r²SCAN+U predicts that Ca2NiIrO6 (C2/m) has a sizes of spin moments (with spin-orbit coupling, Ni) of 1.66 μB, a sizes of spin moments (with spin-orbit coupling, Ir) of 1.05 μB and a sizes of spin moments (with spin-orbit coupling, O) of 0.16 μB.
r2SCAN meta-GGA predicts that the chromium americium sulfide CrAmS3 (Pnma) has a sizes of spin moments (with spin-orbit coupling, Cr) of 2.74 μB, a sizes of spin moments (with spin-orbit coupling, Am) of 5.84 μB, a sizes of spin moments (with spin-orbit coupling, S) of 0.12 μB and a net spin moment (with spin-orbit coupling) of 8.85 μB per formula unit.
r²SCAN+U gives the potassium manganese neptunium chloride KMnNpCl6 (P-31c) a sizes of spin moments (with spin-orbit coupling, Mn) of 4.51 μB and a sizes of spin moments (with spin-orbit coupling, Np) of 3.57 μB.
r²SCAN+rVV10 predicts that the potassium rhodium neptunium selenide K2Rh2NpSe6 (C2/m) has a sizes of spin moments (with spin-orbit coupling, Np) of 2.87 μB.
r2SCAN meta-GGA predicts that intermetallic CoPd2Au (P4/mmm) has a sizes of spin moments (with spin-orbit coupling, Co) of 2.25 μB, a sizes of spin moments (with spin-orbit coupling, Pd) of 0.26 μB and a net spin moment (with spin-orbit coupling) of 2.61 μB per formula unit.
r2SCAN meta-GGA gives the plutonium technetium boride PuTcB4 (Pbam) a sizes of spin moments (with spin-orbit coupling, Pu) of 3.91 μB.
r2SCAN meta-GGA predicts that the titanium tantalum sulfide TiTa4S8 (P63/mmc) has a sizes of spin moments (with spin-orbit coupling, Ti) of 0.63 μB.
r²SCAN+U predicts that dineptunium pentoxide (Np2O5) (P2/c) has a sizes of spin moments (with spin-orbit coupling, Np) of 1.56 μB and a net spin moment (with spin-orbit coupling) of 3.78 μB per formula unit.